Simulation summary

r²SCAN+rVV10 gives CoGaSn2Sb3 in Cm a volume of 23.6 Å³ per atom.